## LaScPd2Ga2, film, in (10-10) orientation,, ~12 Å thick
HISS results
work function φ: 4.44 eV

## (110) tetragonal FeCoNi3 surface in I4mm, No. 107, 6.9 Å thick layer
HSE06 results
remark: doubtful: the cells may be in different spin or electronic states, so their differences needn't come from the stated change
work function φ: 4.21 eV

## FeZn2 in Cmcm, (010) surface, 13.9 Å film
HSE06 results
remark: doubtful
work function φ: 3.99 eV

## (11-20) rhombohedral TiCoAl2 surface in R3m, No. 160, 5.7 Å thick layer
r2SCAN results
work function φ: 3.88 eV

## (10-10) hexagonal Pt5Al surface in P-62m, No. 189, 4.1 Å thick layer
PBEsol results
work function φ: 5.41 eV

## HfPtPdCu in I-4m2, (100) surface, 7.9 Å film
r2SCAN results
work function φ: 4.51 eV

## Ba4Sr3Ca2 in C2/m, (010) surface, 13.3 Å film
vdW-DF3-opt2 results
work function φ: 2.70 eV

## (001) orthorhombic LaAuZn2 surface in Cmcm, No. 63, 6.8 Å thick layer
BEEF-vdW results
work function φ: 4.03 eV

## (10-11) trigonal YAlSi2 surface in P-3m1, No. 164, 13.5 Å thick layer
HSE06 results
work function φ: 4.35 eV

## In3Te2, film, in (11-20) orientation,, thickness ≈ 9 Å, Al substituted for the outermost In
LDA results
work function φ: 4.40 eV

## (110) tetragonal BaCa surface in P4/nmm, No. 129, 9.9 Å thick layer
HISS results
work function φ: 2.46 eV

## (11-20) trigonal AgCuAl4 surface in P3m1, No. 156, 5.7 Å thick layer
HISS results
remark: doubtful: the cells may differ in a second way, such as a distortion that only some of them made, so their differences needn't come from the stated change
work function φ: 4.34 eV

## (11-20) rhombohedral V6Mo surface in R-3, No. 148, 11.1 Å thick layer
r2SCAN results
work function φ: 4.15 eV

## (100) tetragonal LaNi2SnP surface in P4/nmm, No. 129, 6.4 Å thick layer
vdW-DF-cx results
work function φ: 3.31 eV

## (110) tetragonal Fe3Co2Ni3 surface in P4mm, No. 99, 3.4 Å thick layer
PBEsol results
work function φ: 4.75 eV

## (110) tetragonal Pt5Ag surface in P4/mmm, No. 123, 3.9 Å thick layer
r2SCAN results
work function φ: 5.55 eV